## Cs2PbZn2S4 [C2/m]
r²SCAN results
conduction-band effective mass: 0.50 m₀

## ordered ZnS0.75Te0.25 [Cm]
r²SCAN results
conduction-band effective mass: 0.19 m₀

## K2BaMoWO8 [R3m]
HISS results
remark: doubtful
conduction-band effective mass: 3.80 m₀

## Rb2H2SSe [Pm]
r²SCAN results
conduction-band effective mass: 0.39 m₀